Computed values

compound  symmetry  case  theory  remark  result
orthorhombic Fe3RuCo2Ni2  Fmm2, no. 42  -  PBEsol+DMFT  -  long-time d-shell moment in the paramagnet (maximum over sites) 1.916 Bohr magnetons; largest instantaneous d-shell magnetic moment 2.422 Bohr magnetons
tetragonal Ti3IrCo2  P4/mmm, no. 123  (101) surface plane, 8.4-Å-thick slab  PBEsol  -  WF 4.08 eV
monoclinic Pb4SSe3  C2/m, no. 12  -  r2SCAN-L  doubtful: it includes the strain energy of another functional's geometry  ΔHf -0.68 eV atom⁻¹
tetragonal FePt4Ni3  I4/mmm, no. 139  -  EAM (force field)  -  Hill-averaged shear modulus GH 54.86 GPa; isotropic Young's modulus in the Voigt–Reuss–Hill (VRH) scheme 151.6 GPa; elastic tensor component C11 274.1 GPa; elastic tensor component C12 183.5 GPa; elastic tensor component C13 196.4 GPa; elastic tensor component C33 225.4 GPa
trigonal In2GaP2As  P-3m1, no. 164  neutral missing In atom (V_In), 24-atom cell, μi = μi(pure element)  HSE06  doubtful: it includes the strain energy of another functional's geometry  defect formation energy 1.63 eV
trigonal Sn3GeSi2  P3m1, no. 156  -  PBEsol  -  calculated energy of the lowest unoccupied state relative to the highest occupied state 0.000 eV
cubic Hf4O  Pm-3m, no. 221  neutral missing O atom (V_O), 40-atom simulation cell, Hf-rich chemical potentials  HSE06  doubtful: it includes the strain energy of another functional's geometry  defect formation energy 0.57 eV
Li2MgTiO4  I-4m2  (100) surface, 8.1 Å film  HSEsol  -  valence band maximum below the vacuum level 6.88 eV
InBi3SSeTe4  Cm  -  LDA  doubtful: the gap is so narrow that the bands may be inverted  harmonic mean of the directional hole effective masses 0.173 m_0
monoclinic Cs2Li3At5  C2/m, no. 12  (010) surface plane, 7.2-Å-thick slab  HSEsol  -  calculated min. direct gap 3.627 eV
Ba2CaB2Se5S  P1  -  PBEsol  -  ΔHf -1.19 eV atom⁻¹
tetragonal Ag7Cu3  P4/mmm, no. 123  (110) surface plane, 8.1-Å-thick slab  r2SCAN  -  WF 4.24 eV
orthorhombic HfZrIr2W2  Imm2, no. 44  -  LDA  -  density of states within about 0.4 eV of the Fermi energy 0.862 states/eV per atom
trigonal Ba2NH  P-3m1, no. 164  -  MS1  -  calculated min. direct gap 1.851 eV
FeCoNi3  I4mm  (110) surface, 5.2 Å film  HSE06  doubtful: the cells may be in different spin or electronic states, so their differences needn't come from the stated change  net magnetization 1.59 μ_B/atom
tetragonal Ti4MnRh3  P4/mmm, no. 123  Ru dopant on a Rh site (Ru_Rh) (next to 1 Mn, 5 Rh and 8 Ti), 1 in every 12 substituted  r2SCAN+SOC  doubtful: the cells may differ in a second way, such as a distortion that only some of them made, so their differences needn't come from the stated change  density of states within about 0.4 eV of the Fermi energy 0.852 states/eV per atom
Cs2ZnSi  Cmcm  -  r2SCAN+SOC  doubtful: it includes the strain energy of another functional's geometry  ΔHf -0.09 eV atom⁻¹
tetragonal La2Sc2Ge2N  I4/mmm, no. 139  -  r2SCAN  doubtful: the average over energy may be far from the value at the Fermi level itself, and can even change the other way  density of states within about 0.4 eV of the Fermi energy 0.629 states/eV per atom
trigonal La3Bi2S  P-3m1, no. 164  C dopant on a S site (C_S), 1 in every 4 substituted  r2SCAN+SOC  -  density of states within about 0.4 eV of the Fermi energy 0.325 states/eV per atom
rhombohedral Ba3Pt7Cu2  R-3m, no. 166  neutral missing Cu atom (V_Cu), 36 atoms/cell  r2SCAN  -  average outward displacement of the defect's nearest neighbors 0.014 angstrom; largest host-atom relaxation distance 0.167 angstrom
Hf3Zr3MnSn2  P-62m  As substituting for Sn, 16.7% As  r2SCAN  -  lattice parameter along the a axis 7.788 angstrom; length of lattice vector c 3.569 angstrom; average distance from the dopant site to its 9 nearest neighbors 2.909 angstrom; change in average atomic volume -1.551 %
rhombohedral Sr4ZnHg3O8  R-3m, no. 166  -  MACE-MPA-0+D3(BJ) (machine-learned potential)  -  cell volume per atom 20.2 Å3/atom
tetragonal TiMnPd6Zn8  I4/mmm, no. 139  -  r2SCAN  doubtful  cell volume per atom 14.2 Å3/atom
rhombohedral InGaZnO4  R3m, no. 160  Ca dopant on a Zn site (Ca_Zn), 1 in every 4 substituted  HSE06  -  substitution energy E_sub -2.47 eV
monoclinic Sn3PtS5Te3  Cm, no. 8  Al dopant on a Sn site (Al_Sn) (site 1 of 3), 1 in every 6 substituted  HISS  -  density of states within about 0.4 eV of the Fermi energy 0.099 states/eV per atom
tetragonal TaAu4  I4/mmm, no. 139  Ti dopant on a Ta site (Ti_Ta), 1 in every 5 substituted  r2SCAN  -  lattice parameter along the a axis 2.928 angstrom; length of lattice vector c 20.34 angstrom; average distance from the dopant site to its 12 nearest neighbors 2.871 angstrom; change in average atomic volume -0.236 %
tetragonal Mg3IrAu2  P4/mmm, no. 123  (110) surface plane, 4.4-Å-thick slab  r2SCAN  -  avg. NN distance rNN 2.641 angstrom; geometric slab thickness excluding atomic radii 2.827 angstrom; shortest interatomic distance 2.417 angstrom
trigonal Mo2C  P-31m, no. 162  Cu dopant on a Mo site (Cu_Mo), 1 in every 18 substituted  HSE06  -  density of states within about 0.4 eV of the Fermi energy 0.417 states/eV per atom
monoclinic Au2Ag3Zn6  C2/m, no. 12  (100) surface plane, 6.2-Å-thick slab  GAM  doubtful  density of states within about 0.2 eV of the Fermi energy 0.262 states/eV per atom
Ba4InO  -  (001) film, about 9 Å thick (on the ordered crystal's own axes)  mBEEF  -  WF 2.09 eV
orthorhombic CuSbTe  Pnma, no. 62  (110) surface plane, 8.2-Å-thick slab  HSEsol  -  valence band maximum below the vacuum level 5.26 eV
YAg5Al7  C2  -  r2SCAN+SOC  -  density of states within about 0.4 eV of the Fermi energy 0.240 states/eV per atom